Computed values

| Compound | Symmetry | System | Method | Remark | Energy relative to the unstrained cell [meV/atom] | Uniaxial stress, positive in tension [GPa] |
|---|---|---|---|---|---|---|
| ordered W0.5Mo0.5Ge0.5Si1.5 | Amm2 | -2.25% uniaxial deformation along [010], cell otherwise fixed | CHGNet 0.3.0 (machine-learned potential) | - | 4.218 | -4.931 |
| PbSiGe2 | P-4m2 | under uniaxial strain of -1% in the [110] direction | SevenNet-0 (machine-learned potential) | doubtful: it relaxed to a cell whose proportions differ from the given one's by over 8% | 0.181 | -0.210 |